Task: estimate the r2SCAN+rVV10 result for adsorbed SiHCl$_3$ on bare amorphous InGaZnO$_4$ (coverage 0.86 per nm², reacted: split into SiHCl2 (on O and Zn) and Cl (on Ga), 1 Si-Cl bond opened) (remark: not checked against measurements; one small patch, and a learned potential made the glass; other products may be lower).
Answer: reactive adsorption energy from the gas (negative if exothermic) -3.10 eV

Task: estimate the r2SCAN+rVV10 result for GaEt3 adsorbed on Ru(0001), with a quarter layer of O in hcp hollows (2×2) (coverage 0.99 per nm², reacted: split into GaC4H10 (on Ru) and C2H5 (on Ru), 1 Ga-C bond opened) (remark: not checked against measurements; other products may be lower).
Answer: reactive adsorption energy from the gas (negative if exothermic) -2.53 eV

Q: What does r2SCAN+rVV10 give for adsorbed CH3CO2H on the bare (100) facet of MgO (coverage 0.71 per nm², reacted: split into C2H3O2 (on Mg) and H (on O), 1 O-H bond opened) (remark: other products may be lower)?
A: The reactive adsorption energy from the gas (negative if exothermic) is -1.63 eV.

Task: estimate the RPBE-D3//r2SCAN+rVV10 result for fluorinated wz-ZnO(10$\bar{1}$0) (11.9 F/nm²) with adsorbed B$_2$H$_6$ (coverage 0.75 per nm², reacted: 1 of its B on 1 O, 1 of its H on 1 Zn, rearranged, and in the adsorbate 1 B-H bond opened, and in the surface 1 Zn-O bond opened and 1 Zn-O bond formed) (remark: not checked against measurements; the surface is metastable, as it has a lower form; other products may be lower).
Answer: reactive adsorption energy from the gas (negative if exothermic) -0.08 eV

Q: What does rev-vdW-DF2//r2SCAN+rVV10 give for BF$_3$ on bare, buckled-dimer Si$_{0.5}$Ge$_{0.5}$(100) with p(2×2) periodicity (coverage 0.82 per nm², reacted: split into BF2 (on Ge) and F (on Si), 1 B-F bond opened) (remark: the same calculation in r2SCAN+rVV10 missed its lab check; one random arrangement of the alloy; other products may be lower)?
A: The reactive adsorption energy from the gas (negative if exothermic) is -0.97 eV.

Q: What does RPBE-D3//r2SCAN+rVV10 give for atomic H adsorbed on GaAs(110), with one OH on each top Ga and one H on each top As (coverage 0.74 per nm², reacted: OH2 (with OH from the surface, unbound)) (remark: not checked against measurements; the surface is metastable, as it has a lower form; other products may be lower)?
A: The reactive adsorption energy from the gas (negative if exothermic) is -1.62 eV.

Task: estimate the RPBE-D3//r2SCAN+rVV10 result for Si(100)-(2×1) with one OH and one H on each dimer (OH all on the same side of the row) and adsorbed SiH$_2$ (coverage 0.85 per nm², reacted: SiOH3 (with OH from the surface, on Si)) (remark: not checked against measurements; other products may be lower).
Answer: reactive adsorption energy from the gas (negative if exothermic) -2.95 eV

Task: estimate the vdW-DF2 result for SiH(NMe2)3 adsorbed on bare NiSi(010), in the setting Pnma, whose b is the shortest axis (coverage 0.89 per nm², reacted: split into SiC6H18N3 (on Si) and H (on Ni), 1 Si-H bond opened) (remark: not checked against measurements; the thin slab distorts; the surface is metastable, as it has a lower form; other products may be lower).
Answer: reactive adsorption energy from the gas (negative if exothermic) -0.65 eV

Q: What does vdW-DF2 give for GaEt3 adsorbed on bare Rh(111) (coverage 1.01 per nm², reacted: split into GaC2H5 (on Rh) and 2 × C2H5 (on Rh), 2 Ga-C bonds opened) (remark: the same calculation in r2SCAN+rVV10 missed its lab check; other products may be lower)?
A: The reactive adsorption energy from the gas (negative if exothermic) is -2.00 eV.

Task: estimate the rev-vdW-DF2//r2SCAN+rVV10 result for HCl* on bixbyite Y$_2$O$_3$(111) fluorinated with 3.1 bridging F per nm² (coverage 0.52 per nm², reacted: split into Cl (on Y) and H (on O), 1 Cl-H bond opened) (remark: not checked against measurements; other products may be lower).
Answer: reactive adsorption energy from the gas (negative if exothermic) -2.47 eV

Q: What does r2SCAN+rVV10 give for MoO$_2$Cl$_2$ adsorbed on the clean Cu(100) surface (coverage 0.99 per nm², reacted: split into MoO2Cl (on Cu) and Cl (on Cu), 1 Mo-Cl bond opened) (remark: this method missed its lab check; other products may be lower)?
A: The reactive adsorption energy from the gas (negative if exothermic) is -2.49 eV.

Q: What does ωB97M-V//r2SCAN+rVV10 give for acetylacetone (enol) adsorbed on hydroxylated hexagonal La2O3(0001), with 10.0 OH per nm² (coverage 0.83 per nm², reacted: split into C5H7O2 (on La) and H (on O), 1 O-H bond opened) (remark: not checked against measurements; one of several forms of this termination; the surface is metastable, as it has a lower form; other products may be lower)?
A: The reactive adsorption energy from the gas (negative if exothermic) is -1.64 eV.